Simulation summary

At the DFT-r2SCAN level, a Nb-for-Ga substitution in alpha-Ga2O3 [R-3c, #167] (1 in every 16 substituted) shows a substitution energy of 0.76 eV.